| Crystal | Space group | Case | Method | Result |
|---|---|---|---|---|
| MgCN<sub>2</sub> | R-3m | temperature: 900, bands: hse06, carriers: holes, doping: 19 | AMSET without the carriers' screening of phonons (r²SCAN's bands fitted to HSE06's, with spin-orbit coupling) | mobility of holes at 900 K by AMSET 1 cm²/(V s); mobility of holes at 900 K by AMSET along the second-best axis 1 cm²/(V s); share of polar phonons in the pure crystal's scattering of holes at 900 K 97 %; rate at which polar phonons scatter holes in the pure crystal at 900 K 992.2 per ps; mobility with 10¹⁹ holes per cm³ at 900 K by AMSET 1 cm²/(V s); conductivity with 10¹⁹ holes per cm³ at 900 K by AMSET 2 S/cm |
| ScSbTe3 | Pnma | - | HSE06+D3 | volume 30.0 Å³ per atom |
| BeSiAsP | I2<sub>1</sub>2<sub>1</sub>2<sub>1</sub> | - | r²SCAN | formation energy -0.37 eV per atom |
| HgTl6 | R-3 | - | r²SCAN | bulk modulus 32 GPa |
| HgK<sub>2</sub>GeTe<sub>4</sub> | I-42m | - | HSE06 | formation energy -0.62 eV per atom |
| SrRhSn3 | I4mm | - | r²SCAN | density 7.06 g/cm³; energy above competing phases 8 meV/atom; states at Fermi level 0.35 per eV per atom |
| Co<sub>2</sub>Nb<sub>3</sub>Si | Fd-3m | no spin | r²SCAN | bulk modulus 213 GPa |
| Rh<sub>5</sub>La<sub>7</sub> | C2/m | - | anisotropic Eliashberg theory in PBEsol | superconducting temperature by anisotropic Eliashberg theory 0.5 K |
| Al<sub>3</sub>ZnSr<sub>2</sub>(001) | Cm | - | r²SCAN | surface energy 0.56 J/m² |
| NiTi2O5 | Cmcm | temperature: 300, grain: 4 | Boltzmann equation in r²SCAN+U | mean width of the phonons, as a share of their frequency, at 300 K by the Boltzmann equation in r2SCAN+U 3.03 %; share of the lattice thermal conductivity that is tunnelling between modes at 300 K by the Boltzmann equation in r2SCAN+U 7.54 % |
| V-phase Ni<sub>4</sub>Ti<sub>4</sub>Si<sub>7</sub>(100) | - | no spin | r²SCAN | work function 4.87 eV |
| Ag8Al | P-31m | - | r²SCAN | volume 17.0 Å³ per atom |